Calculated properties

Within harmonic transition-state theory on RPBE//rev-vdW-DF2, the decomposition of SiBrCl* into SiCl* and Br* over the Mo/Si-terminated (110) facet of MoSi2 in its tetragonal phase is found to have a decadic logarithm of the forward rate coefficient in s⁻¹ at 200 °C of 11.6, a decadic logarithm of the forward rate coefficient in s⁻¹ at 300 °C of 11.7, a decadic logarithm of the forward rate coefficient in s⁻¹ at 400 °C of 11.8 and a 300 °C reverse rate constant per site at unit coverages, log10(k/s⁻¹) of 7.9.

SiCl on Si-terminated tetragonal WSi2(112) with 14.5 preadsorbed O atoms per nm² (1.24 nm² surface supercell) was studied in rev-vdW-DF2 (remark: the surface itself rearranges; the layer rearranges into a higher form than its reference, and a lower one may exist; the layer has a lower arrangement that the search missed; may include a further rebuilding of the surface), where its shortest bond from adsorbate Si to surface Si equals 2.33 Å, its nearest-neighbour Si_ads–W_surf distance equals 2.44 Å and its d_Si–Cl of the adsorbed species equals 2.06 Å.

Within harmonic transition-state theory on r²SCAN+rVV10//rev-vdW-DF2, the reaction Al(CH3)* → Al* + CH3* on Al-terminated γ-TiAl(110) precovered with 11.0 C per nm² (1.37 nm² surface supercell) (remark: the same calculation in rev-vdW-DF2 missed its lab check on clean surfaces' barriers; the surface itself rearranges; the layer rearranges into a lower form than its reference; the layer has a lower arrangement that the search missed; the saddle has no imaginary mode on a rigid slab; counts from the reactant's rearranged layer; may include a further rebuilding of the surface; the slab's lower magnetic state isn't used; may be too fast, as any rise to the separated fragments isn't counted) is found to have a decadic logarithm of the forward rate coefficient in s⁻¹ at 200 °C of -0.8, a decadic logarithm of the forward rate coefficient in s⁻¹ at 300 °C of 1.4 and a decadic logarithm of the forward rate coefficient in s⁻¹ at 400 °C of 3.0.

Within r²SCAN ΔSCF on r²SCAN+rVV10 geometries, a C atom (in C2H5O; bonded to 3 H and C) of reacted EtOH (split into C2H5O (on Y) and H (on O)) on hydroxylated bixbyite Y2O3(111), with 3.1 bridging OH per nm² (coverage 0.52 per nm²) (remark: its lab check passed, but had no case like this; other products may be lower) is found to have a C 1s BE (vs. E_vac of the adsorbate-free surface, one-point calibration to experiment) of 289.05 eV.